Calculated properties

According to DFT-HSE06, Ag$_2$HgBr$_4$ (I-4) has an E$_{form}$ of -0.59 eV atom⁻¹.
According to vdW-DF3-opt1, the Sr$_2$MgPt$_2$Sn$_3$ (010) surface (Cm) (11.1 Å film) (remark: doubtful: it includes the strain energy of another functional's geometry) has a surface energy of 1.05 J m-2.
At the r²SCAN+D4 level, the Na$_5$InO$_4$ (010) surface (Pmmn) (3.8 Å film) shows an E$_{vac}$ − E$_{VBM}$ of 3.62 eV.
According to DFT (LDA), YO (R-3m) (remark: doubtful: it includes the strain energy of another functional's geometry) has an E$_{form}$ of -3.26 eV atom⁻¹.
At the vdW-DF2 level, the BaO (10-10) surface (P6$_3$/mmc) (11.7 Å film) shows an electron affinity χ of 2.02 eV. In experiments on BaO (Fm-3m), the electron affinity is 1 eV.
According to r²SCAN+D4, In$_3$Se$_2$ (R-3m) has a N(E) within ~0.2 eV of E$_F$ of 0.247 states/eV per atom.
According to DFT-r2SCAN, a phosphorus-on-oxygen substitution (P$_\text{O}$) in Mg$_2$GeO$_4$ (Fd-3m) (1 in 32) has an a-axis length of 8.339 Å, an average distance from the dopant site to its nearest neighbor of 2.116 Å and a lattice volume change on a per-atom basis of 3.314 %.
At the DFT-r2SCAN level, the MgAg$_2$In (110) surface (Fm-3m) (7.0 Å film) shows a calculated energy gap of 0.00 eV.
At the TASK level, the BaNb$_2$O$_6$ (010) surface (C2/m) (7.8 Å film) shows an electron affinity χ of 1.58 eV.
At the N12-SX level, the GaAl$_4$P$_4$As (100) surface (Imm2) (7.8 Å film) (remark: doubtful: it includes the strain energy of another functional's geometry) shows a surface energy of 0.92 J m-2.
According to PET-OMat-S (machine-learned potential), a rhenium-on-manganese substitution (Re$_\text{Mn}$) in ScHfMn$_4$ (F-43m) (1 in 16) has a ΔE$_{sub}$ of -0.31 eV.
At the DFT (LDA) level, Pb4Cd2O4BrCl3 (P1) (remark: doubtful: it includes the strain energy of another functional's geometry) shows a formation energy referenced to the C2/m phases of Pb$_2$CdO$_2$Cl$_2$ and Pb$_2$CdO$_2$Br$_2$ of 1.710 meV/atom.
At the GW (G0W0 from r²SCAN) level, CaYO$_2$Cl (C2/m) shows a calculated maximum bandgap in the neighbourhood of the Fermi energy of 5.754 eV and a calculated HOMO-LUMO gap of 5.754 eV.
According to DFT-PBEsol, a selenium-on-oxygen substitution (Se$_\text{O}$) (site 2 of 3) in Sr$_4$Fe$_4$O$_{11}$ (Cmmm) (1 in 22) (remark: not the ground state) has a N(E) within ~0.4 eV of E$_F$ of 0.424 states/eV per atom, a spin polarisation near the Fermi level of -30.09 %, a total spin magnetic moment of the cell of 27.46 Bohr magnetons and a largest on-site spin moment of 2.868 Bohr magnetons.
At the DFT-PBEsol level, a neutral calcium vacancy (V$_\text{Ca}$) in Ca$_2$H$_3$Br (P-3m1) (54-atom cell, from the pure elements) (remark: doubtful: the cell, or its vacuum, may be too small for this result) shows an E$_f$ of 3.41 eV.
According to HISS, neutral interstitial silicon (Si$_\text{i}$) in PdSi$_2$P$_3$ (Imm2) (30-atom cell) (remark: doubtful: the average over energy may be far from the value at the Fermi level itself, and can even change the other way) has a N(E) within ~0.4 eV of E$_F$ of 0.101 states/eV per atom.
At the optPBE-vdW level, the CoCu$_3$Sn$_6$ (001) surface (P2$_1$/c) (18.2 Å film) shows a workfunction of 4.41 eV.
According to DFT-PBEsol, Co substituting for Ni (12-fold site) in LaNi6Cu6 (C2/m) (1 in 12) (remark: doubtful) has a total spin magnetic moment of the cell of 1.604 Bohr magnetons.
At the r²SCAN+rVV10 level, a nanosheet of CuBr$_2$ (C2/m) (1 layer) shows a workfunction of 6.22 eV.
At the r²SCAN-L level, neutral nickel on the manganese site (Ni$_\text{Mn}$) (next to 4 Mn, 4 Ni and 4 Pt) in Mn$_3$Fe$_3$Pt$_2$Ni$_4$ (P2/m) (36-atom cell) shows a N(E) within ~0.4 eV of E$_F$ of 0.705 states/eV per atom, a spin polarisation near the Fermi level of -27.19 %, a total spin magnetic moment of the cell of 47.19 Bohr magnetons and a largest on-site spin moment of 3.500 Bohr magnetons.
At the DFT-HSE06 level, Mg$_5$Au$_4$Ge (P4/mmm) shows a N(E) within ~0.2 eV of E$_F$ of 0.230 states/eV per atom.
At the HSE12 level, W substituting for Mo in MoNi2Si3 (R3m) (1 in 4) shows a N(E) within ~0.4 eV of E$_F$ of 0.251 states/eV per atom.
At the WC level, the BiAs$_3$Se$_6$ (010) surface (P2$_1$/m) (3.8 Å film) (remark: doubtful: it includes the strain energy of another functional's geometry) shows a surface energy of 0.32 J m-2.
At the DFT-r2SCAN level, AgLiMnAsTe4 (I-4) shows a magnetic moment per atom of 0.51 Bohr magnetons per atom.